Calculated properties

Formula  Space group  Case  Method  Remark  Result
PbxZn1−xTe (x = 0.633)  Fm-3m  random-alloy phase  r²SCAN+rVV10  The cell didn't keep the structure that is given, since its atoms moved up to 1.5 Å from their sites, so its values are those of a distorted form  average length of the lead–tellurium bonds in this structure 3.26 Å; average length of the zinc–tellurium bonds in this structure 3.26 Å
SnxLa1−xTe (x = 0.5)  Fm-3m  random-alloy phase  r²SCAN+rVV10  The cell didn't keep the structure that is given, since its atoms moved up to 2.1 Å from their sites and it was strained by 4%, so its values are those of a distorted form  average length of the tin–tellurium bonds in this structure 3.47 Å; average length of the lanthanum–tellurium bonds in this structure 3.27 Å
MgxSn1−xO (x = 0.877)  Fm-3m  random-alloy phase  r2SCAN meta-GGA  The cell didn't keep the structure that is given, since its atoms moved up to 1.1 Å from their sites and it was strained by 7%, so its values are those of a distorted form  average length of the magnesium–oxygen bonds in this structure 2.18 Å; average length of the tin–oxygen bonds in this structure 2.47 Å
Sr(PtxCu1−x)2Sb2 (x = 0.25)  P4/nmm  random-alloy phase  r2SCAN meta-GGA  The cell didn't keep the structure that is given, since the atoms of one kind of site moved 0.24 Å together, so its values are those of a distorted form  average length of the platinum–antimony bonds in this structure 2.70 Å; average length of the copper–antimony bonds in this structure 2.67 Å
Sr0.25Ba0.75Bi2Ta2O9  I4/mmm  random alloy  r2SCAN meta-GGA  The cell didn't keep the structure that is given, since the atoms of one kind of site moved 0.51 Å together, so its values are those of a distorted form  average length of the strontium–oxygen bonds in this structure 2.77 Å; average length of the barium–oxygen bonds in this structure 2.81 Å
InxRh1−xN (x = 0.625)  P6_3mc  random-alloy phase  r2SCAN meta-GGA  The cell didn't keep the structure that is given, since its atoms lie 0.29 Å (rms) from their sites, so its values are those of a distorted form  average length of the indium–nitrogen bonds in this structure 2.17 Å; average length of the rhodium–nitrogen bonds in this structure 2.03 Å
(GdxBi1−x)2Sn2O7 (x = 0.75)  Fd-3m  random-alloy phase  r2SCAN meta-GGA  The cell didn't keep the structure that is given, since the atoms of one kind of site moved 0.09 Å together, so its values are those of a distorted form  average length of the gadolinium–oxygen bonds in this structure 2.47 Å; average length of the bismuth–oxygen bonds in this structure 2.53 Å
(MgxPd1−x)2Si (x = 0.738)  Fm-3m  random-alloy phase  r2SCAN meta-GGA  The cell didn't keep the structure that is given, since its atoms moved up to 1.1 Å from their sites, so its values are those of a distorted form  average length of the magnesium–silicon bonds in this structure 2.74 Å; average length of the palladium–silicon bonds in this structure 2.59 Å
(LuxBi1−x)2Sn2O7 (x = 0.1)  Fd-3m  random-alloy phase  r2SCAN meta-GGA  The cell didn't keep the structure that is given, since the atoms of one kind of site moved 0.35 Å together, so its values are those of a distorted form  average length of the lutetium–oxygen bonds in this structure 2.48 Å; average length of the bismuth–oxygen bonds in this structure 2.59 Å
(GdxHo1−x)2Ti2O7 (x = 0.75)  Fd-3m  random-alloy phase  r2SCAN meta-GGA  The cell didn't keep the structure that is given, since the atoms of one kind of site moved 0.09 Å together, so its values are those of a distorted form  average length of the gadolinium–oxygen bonds in this structure 2.43 Å; average length of the holmium–oxygen bonds in this structure 2.41 Å
HgxPb1−xTe (x = 0.879)  F-43m  random-alloy phase  r²SCAN+rVV10  The cell didn't keep the structure that is given, since its atoms moved up to 1.2 Å from their sites and it was strained by 5%, so its values are those of a distorted form; The semilocal gap was 0.21 eV narrower at other k-points than at the end members' valleys, so the gap is too wide by about that  average length of the mercury–tellurium bonds in this structure 2.87 Å; average length of the lead–tellurium bonds in this structure 3.12 Å
Sr2.7Ba0.3V2O8  R-3m  random alloy  r2SCAN meta-GGA  The cell didn't keep the structure that is given, since the atoms of one kind of site moved 0.20 Å together, so its values are those of a distorted form  average length of the strontium–oxygen bonds in this structure 2.73 Å; average length of the barium–oxygen bonds in this structure 2.80 Å